{"compound": "polar dissociation of an isolated SnCl(NH2)2 molecule to Sn(NH2)2⁺ and Cl⁻ by electron impact", "method": "B2GP-PLYP-D3(BJ)//ωB97X-D3(BJ)", "remark": "not checked against measurements", "thermochemical threshold energy at 0 K [eV]": 6.92}
{"compound": "molybdenum", "space_group": "Im-3m, cubic", "system": "substitutional Mn on the Mo site at the maximum of the generalized stacking fault energy (GSFE) curve for 1/2[11-1] slip on the (112) plane", "method": "r2SCAN", "Bader charge of Mn (on the site nearest the fault plane) [e]": 0.20, "distance from Mn to its nearest atom (on the site nearest the fault plane) [Å]": 2.674, "Bader charge of Mn (far from the fault) [e]": 0.25, "distance from Mn to its nearest atom (far from the fault) [Å]": 2.743, "relaxation volume (far from the fault) [Å³]": -1.7}
{"compound": "hydroxylated α-Al2O3(0001), with 15.3 bridging OH per nm²", "system": "surface O atom (bonded to H and 2 Al, and to N of the adsorbate; donating 2 H bonds to O; level with the adsorbate-free surface's top heavy atom) beside intact adsorbed NH, coverage 0.73 per nm²", "method": "r2SCAN on r2SCAN+rVV10 geometries", "remark": "at best metastable, as a reacted form is lower", "Bader charge of O (ground state) [e]": -1.15, "Bader charge of O (with the core hole, counting its charge) [e]": -0.78}
{"compound": "amorphous SiO2 with 4.1 OH groups/nm²", "system": "C atom (in C8H18MoN2; bonded to N and 3 C; C-N 1.45 Å, C-C 1.53 Å) of the adsorbed product of the step O-H* + O-Mo(NtBu)2(NMe2)* → (O)2Mo(NtBu)2* + HNMe2 (earlier: Mo(NtBu)2(NMe2)2 binds at O-H and loses NMe2 as HNMe2), at a coverage of 0.69/nm²", "method": "r2SCAN ΔSCF on r2SCAN+rVV10 geometries", "remark": "not checked against measurements; one small patch, and a learned potential made the glass; the surface is metastable, as it has a lower form; the product may have lower forms", "core-level C 1s binding-energy shift (relative to C bonded to N and 3 C in gaseous Mo(NtBu)2(NMe2)2) [eV]": 0.20, "initial-state part of the C 1s shift (relative to C bonded to N and 3 C in gaseous Mo(NtBu)2(NMe2)2) [eV]": 0.73, "final-state (screening) part of the C 1s shift (relative to C bonded to N and 3 C in gaseous Mo(NtBu)2(NMe2)2) [eV]": -0.53}